Simulation summary

Calculations on the aqueous conversion of [Ta(O2)2(OH)(H2O)3] (distorted dodecahedral, singlet, ligand bound by 4 O) to [Ta(HO2)(O2)(OH)2(H2O)] (pentagonal bipyramidal, singlet, ligand bound by 3 O and 1 OH, protonated at coordinated O) (balanced by liquid water; ligand, in any protonation state: peroxide) with r2SCAN-D4/SMD//B3LYP-D4 with no outer waters (remark: not checked against measurements) yield a standard ΔG at 25 °C of 2.3 kJ/mol.